an isolated pair of neutral Fe and Ba atoms, lowest electronic state found, relative to the separate atoms by scalar-relativistic MP2 (remark: not checked against measurements; far from CCSD(T), as second order isn't enough) → pair interaction energy at an interatomic distance of 1.3 Å 30.57 eV, pair interaction energy at an interatomic distance of 1.4 Å 16.29 eV, pair interaction energy at an interatomic distance of 1.5 Å 6.866 eV, pair interaction energy at an interatomic distance of 1.6 Å 1.050 eV, pair interaction energy at an interatomic distance of 1.8 Å -0.396 eV
pair of neutral P and Sb atoms in vacuum, lowest potential curve found, separated-atom asymptote set to zero by scalar-relativistic ωB97M-V (remark: not checked against measurements) → pair interaction energy at an interatomic distance of 2.2 Å -3.442 eV